According to HSE06, orthorhombic CsPbBr3 has a lattice constant a of 10.00 Å, a lattice constant b of 4.635 Å, a lattice constant c of 17.08 Å, a density of 4.864 g/cm³ and a mean distance to the nearest neighbour of 3.126 Å. As measured, CsPbBr3 (Pnma) has a = 5.874 Å (perovskite, on the paper's own axes) and a density of 4.86 g/cm³ (orthorhombic).